Computed values

Formula  Space group  System  Theory  Density of states within about 0.4 eV of the Fermi energy [states/eV per atom]
NbSiC2  P3m1  P3m1 order with 12% unlike pairs  optB88-vdW  0.243